{"formula": "aqueous cleavage of the Si-Ge bond of Si(OSiH3)(GeH3)2-GeH3 (a cluster model of SiGe under its native oxide) by water", "case": "3 further explicit waters, in pure water, direct path with no adduct", "xc": "PBE0-D3(BJ)/SMD//B3LYP-D4", "remark": "this method missed its lab check", "Gibbs free energy of the reactant complex relative to the separated reactants at 25 °C [kJ/mol]": 24.2, "ΔG(separated reactants → TS1) at 25 °C for Si–Ge cleavage with Si–O formation and H transfer [kJ/mol]": 84.4, "intermediate free energy referenced to the free reactants (bond broken, entering group bonded to the centre, 25 °C) [kJ/mol]": 68.4, "Gibbs energy ΔG at 25 °C of transition state 2 (2 hydrogen transfers) referenced to infinitely separated reactants [kJ/mol]": 68.8, "relative Gibbs energy of the post-reaction complex (25 °C, separated reactants as zero) [kJ/mol]": -45.0}
{"formula": "a-In–Ga–Zn–O with cation ratio In:Ga:Zn = 2:1:1", "case": "metal atom (of those within 4 Å) whose 1s level changes most at an O vacancy (charge +2)", "xc": "LAK ΔSCF on r2SCAN geometries", "remark": "not checked against measurements; a learned potential made the glass; without the cell's charged background, about 0.2 eV higher per unit of positive charge; some sites include a lasting rearrangement of the glass", "average In 3d binding energy shift of the 6 In atoms coordinated by 4 O, with respect to the In average in the defect-free film [eV]": 0.57, "average In 3d binding energy shift of the 5 In atoms coordinated by 5 O, with respect to the In average in the defect-free film [eV]": 0.46}